Calculated properties

rev-vdW-DF2 predicts that the splitting of surface-bound N2O into surface-bound NO and N on the ruthenium (0001) surface already carrying 1.9 ethylcyclopentadienyl ligands per square nanometer (1.59 nm² cell) (remark: this method missed its lab check on clean surfaces' barriers) has a reaction barrier measured from the adsorbed reactant of 0.15 eV, an E_TS − E(separately adsorbed products) of 2.04 eV and an E_a,app (from the gas-phase reactant) of -1.44 eV.

optB88-vdW//rev-vdW-DF2 gives H transfer to the surface, AlH2(N(CH3)2)* → AlH(N(CH3)2)* + H*, on Al/Ni-terminated NiAl(110) (remark: the same calculation in rev-vdW-DF2 missed its lab check) a reaction barrier measured from the adsorbed reactant of 0.17 eV and an E_a,app (from the gas-phase reactant) of -2.18 eV.

rev-vdW-DF2 predicts that AlHI* dissociation to AlH* + I* on the IrAl(110) surface exposing both Al and Ir (remark: this method missed its lab check; a bond is so stretched that an adsorbate may be little more than its pieces; the barrier may be far too high, as the path may not begin at the reactant's lowest pose; DFT didn't follow the whole path; the saddle is mainly another motion than the bond's breaking) has a reaction barrier measured from the adsorbed reactant of 0.78 eV.

r2SCAN+rVV10//rev-vdW-DF2 predicts that the reaction CH3C(O)CHC(CH)O* → CH3C(O)CHC(C)O* + H* on Si-terminated CoSi2(111) (remark: the same calculation in rev-vdW-DF2 missed its lab check; the surface itself rearranges) has a reaction barrier measured from the adsorbed reactant of 1.13 eV.

r2SCAN+rVV10//rev-vdW-DF2 predicts that the transfer of one iodine atom from adsorbed MoNI2 to the Mo/N-terminated β-Mo2N(001) surface to leave adsorbed MoNI (remark: the same calculation in rev-vdW-DF2 missed its lab check; the saddle has no imaginary mode on a rigid slab) has a reaction barrier measured from the adsorbed reactant of 0.02 eV.

RPBE//rev-vdW-DF2 predicts that the reaction IrO(MeCp)* → Ir(MeCp)* + O* on Ir(211) has a reaction barrier measured from the adsorbed reactant of 0.41 eV.

optB88-vdW//rev-vdW-DF2 gives the reaction CO* → C* + O* on Si-terminated C54-TiSi2(111) precovered with 13.2 Si per nm² (1.36 nm² cell) (remark: the same calculation in rev-vdW-DF2 missed its lab check on clean surfaces' barriers; the surface itself rearranges; the search may have missed a lower arrangement of the layer) a reaction barrier measured from the adsorbed reactant of 0.37 eV, an E_TS − E(separately adsorbed products) of 1.78 eV and an E_a,app (from the gas-phase reactant) of -0.53 eV.

optB88-vdW//rev-vdW-DF2 predicts that the reaction MoO(Cp)* → MoO* + (Cp)* on Mo(110) (remark: the same calculation in rev-vdW-DF2 missed its lab check) has a reaction barrier measured from the adsorbed reactant of 0.88 eV.

optB88-vdW//rev-vdW-DF2 predicts that C2H2* dissociation to CHC* + H* on the HfN(100) surface exposing both Hf and N (remark: the same calculation in rev-vdW-DF2 missed its lab check; the program warned about an electronic state) has a reaction barrier measured from the adsorbed reactant of 0.97 eV.

RPBE//rev-vdW-DF2 gives the reaction Hdmap* → dmap* + H* on Cu(111) (Hdmap: 1-dimethylamino-2-propanol, dmap: 1-dimethylamino-2-propoxide) (remark: the reactant is unbound in this method, so this means little) a reaction barrier measured from the adsorbed reactant of 1.26 eV.

RPBE//rev-vdW-DF2 gives the reaction PF3* → PF2* + F* on Si-terminated NiSi2(111) (remark: the reactant is unbound in this method, so this means little) a reaction barrier measured from the adsorbed reactant of 0.86 eV.

r2SCAN+rVV10//rev-vdW-DF2 gives the transfer of one CH3CH(CH2)CH3 ligand from adsorbed Al(CH3CH(CH2)CH3)2 to the Al/Sc-terminated Al3Sc(111) surface to leave adsorbed Al(CH3CH(CH2)CH3) (remark: the same calculation in rev-vdW-DF2 missed its lab check) a reaction barrier measured from the adsorbed reactant of 0.83 eV.

optB88-vdW//rev-vdW-DF2 gives the reaction Cu(hfac)* → Cu* + hfac* on Al-terminated θ-CuAl2(001) (hfac: hexafluoroacetylacetonate) (remark: the same calculation in rev-vdW-DF2 missed its lab check; the surface itself rearranges; an earlier saddle may be higher) a reaction barrier measured from the adsorbed reactant of 0.19 eV.

rev-vdW-DF2 gives the dissociation of adsorbed SiH3SiHSiH3 into adsorbed SiH3SiH and SiH3 on Si-terminated hexagonal MoSi2(10-11) (remark: this method missed its lab check; a lower path, on which other bonds change too, may exist; the barrier may be far too high, as the path may not begin at the reactant's lowest pose) a reaction barrier measured from the adsorbed reactant of 0.46 eV.

optB88-vdW//rev-vdW-DF2 predicts that the reaction Ta((CH3)3CNH)N* → Ta((CH3)3CN)N* + H* on N-terminated ε-TaN(10-11) (remark: the same calculation in rev-vdW-DF2 missed its lab check; the barrier may be too low, as DFT didn't follow the whole path) has a reaction barrier measured from the adsorbed reactant of 0.93 eV.

optB88-vdW//rev-vdW-DF2 predicts that the reaction Al(N(CH3)2)(Cp)* → Al(Cp)* + N(CH3)2* on Al-terminated Al3Ta(110) (remark: the same calculation in rev-vdW-DF2 missed its lab check) has a reaction barrier measured from the adsorbed reactant of 1.12 eV.